First-principles data

Crystal; Space group; Case; Theory; Remark; Result; experiment
intermetallic Co4PtNi8(100) slab; #12; 11.7 Å thick film; SevenNet-0 (machine-learned potential); -; surface energy 2.32 J/m2; -
tin nickel fluoride (Sn2NiF6); #147; 2D sheet, 2 layers thick; LDA+U; -; electron affinity 3.91 eV; -
VCo5; Cmmm; -; SCAN+rVV10; doubtful: it includes the strain energy of another functional's geometry; energy of formation -0.06 eV/atom; -
Ga2Al4P3As3; #8; Sb on the P site (site 3 of 3), 1/6 substitution; DD-r2SCANH; -; "calculated widest gap near the Fermi level 2.036 eV; calculated gap between filled and empty levels 2.036 eV"; -
intermetallic Ti3W3Al2(10-10) slab; #155; 8.2 Å thick film; PBEsol; -; density of states within about 0.2 eV of the Fermi level 0.985 states/eV per atom; -
magnesium cadmium mercury telluride (MgCd2Hg2Te5); #160; (11-20)-oriented surface, 4.6 Å thick film; LDA; -; ionization energy 5.48 eV; -
intermetallic MgY3Zn4; #166; Mn on the Mg site, 1/4 substitution; HSEsol; -; "density of states within about 0.4 eV of the Fermi level 0.491 states/eV per atom; spin polarisation near the Fermi level -0.66 %; net spin moment of the cell 4.468 μB; largest spin moment on one atom 4.638 μB"; -
intermetallic Zr4AuAg(110) slab; #123; 9.2 Å thick film; PET-MAD-S 1.6 (machine-learned potential); -; surface energy 1.81 J/m2; -
kesterite-type Cu2ZnGeTe4; -; P on the Cu site (site 2 of 2), 1/8 substitution; optPBE-vdW; doubtful: it includes the strain energy of another functional's geometry; substitution energy 2.05 eV; -
TiPd2; I4/mmm; (001) surface, 4.3 Å film; PBEsol; -; density of states within about 0.2 eV of the Fermi level 1.046 states/eV per atom; -
InAl2NAs2; #8; Si on the N site, 1/6 substitution; r2SCAN; -; "lattice constant a 12.81 Å; lattice constant b 3.776 Å; lattice constant c 5.439 Å; mean distance from the doped site to its 4 nearest neighbours 2.450 Å; change in volume per atom 3.799 %"; -
yttrium scandium nitride (YSc7N8); #225; neutral Y-on-Sc antisite (site 2 of 2), 32-site supercell; LDA; -; calculated gap between filled and empty levels 0.000 eV; -
BaRhCu2; R3m; (11-20) surface, 4.3 Å film; PET-OMat-S (machine-learned potential); -; surface energy 0.90 J/m2; -
intermetallic NbCoNiAl(110) slab; #216; 10.4 Å thick film; LDA; doubtful: it includes the strain energy of another functional's geometry; surface energy 2.24 J/m2; -
RaAs2O6; P-31m; (11-20) surface, 9.9 Å film; HSE06; -; calculated smallest direct gap 4.851 eV; -
Sc5CoAg4; P4/mmm; (110) surface, 9.2 Å film; r2SCAN; -; work function 3.57 eV; -
tungsten digermanide(101) slab; #139; 12.3 Å thick film; r2SCAN+SOC; -; surface energy 1.48 J/m2; -
Mg4Zn4S7Se; #156; Li on the Zn site (site 4 of 4), 1/12 substitution; r2SCAN; -; "lattice constant a 3.924 Å; lattice constant c 25.87 Å; mean distance from the doped site to its 4 nearest neighbours 2.473 Å; change in volume per atom 0.279 %"; -
intermetallic V8Pt(101) slab; #139; 5.7 Å thick film; PBEsol; -; work function 3.93 eV; -
Mo12SnPb3; Fm-3; -; PET-OMat-S (machine-learned potential); -; bulk modulus 193 GPa; -
geikielite (MgTiO3); R-3; Fe substituting for Ti, 1 in 8; PBEsol+SOC; doubtful: the run may have ended in a false, metastable or unconverged electronic or spin state; "net spin moment of the cell 2.004 μB; largest spin moment on one atom 1.722 μB"; -
zirconium tantalum sulfide (Zr3TaS8); #166; neutral S interstitial, 24 atoms per supercell, pure elements as reference; r2SCAN+D3(BJ); -; defect formation energy 1.08 eV; -
barium bismuth oxide (BaBi2O6); #162; (10-11)-oriented surface, 14.8 Å thick film; r2SCAN; -; electron affinity 5.36 eV; -
zinc metatitanate(010) slab; #2; 9.7 Å thick film; optB86b-vdW; -; calculated band gap 3.30 eV; bulk ZnTiO3 (R-3): band gap = 3.1 eV
Sr2Zn6Ga3; P-62m; (10-10) surface, 20.0 Å film; HSE06; -; calculated band gap 0.00 eV; -
cubic Laves phase TaCr2; -; -; LAK; -; density of states within about 0.4 eV of the Fermi level 0.897 states/eV per atom; -
Pd8SbP2(100) slab; #12; 3.5 Å thick film; PET-OMAD-S (machine-learned potential); -; surface energy 1.42 J/m2; -
intermetallic Ta5Ti; #187; -; r2SCAN; -; "density 14.49 g/cm³; mean distance to the nearest neighbour 2.712 Å; lattice constant a 4.818 Å; lattice constant c 5.430 Å; mean distance from Ti to its 11 nearest neighbours 2.940 Å; mean distance from Ta to its 11 nearest neighbours 2.975 Å"; -
ScBiO3; Pnma; (100) surface, 11.7 Å film; LDA; doubtful: it includes the strain energy of another functional's geometry; surface energy 1.24 J/m2; -
platinum gallium germanide (PtGaGe); #216; Au on the Pt site, 1/8 substitution; r2SCAN+SOC; -; density of states within about 0.4 eV of the Fermi level 0.275 states/eV per atom; -
intermetallic HfPdGa2(100) slab; #62; 6.5 Å thick film; HSE12s+SOC; doubtful: it includes the strain energy of another functional's geometry; surface energy 1.73 J/m2; -
PbSbO2I; P21/m; -; r2SCAN; -; lowest optical phonon at the zone centre (negative if imaginary) 42.60 cm⁻¹; -